Nd-doped tetragonal (P42/nmc) ZrO₂ with Nd on 6.25% of cation sites and compensating vacancies on 1.56% of O sites, εxx = εyy = -2% referred to the polar phase's (001) plane, this phase's own lowest-energy orientation, one SQS realization, Zr₃₀Nd₂O₆₃ | HSE06 on r2SCAN+rVV10 geometries (remark: not checked against measurements; 4f levels left out) | highest filled level relative to the polar Pca21 film's (aligned at the anions) -0.04 eV | lowest empty level relative to the polar Pca21 film's (aligned at the anions) 0.63 eV
Pca2₁ HfO₂ with 6.25% Sc on cation sites, compensated by vacancies on 1.56% of O sites, εxx = εyy = +3% referred to the polar phase's (001) plane, this phase's own lowest-energy orientation, one SQS realization, Hf₃₀Sc₂O₆₃ | HSE06 on r2SCAN+rVV10 geometries (remark: not checked against measurements) | highest filled level relative to the polar Pca21 film's (aligned at the anions) -0.01 eV | lowest empty level relative to the polar Pca21 film's (aligned at the anions) 0.04 eV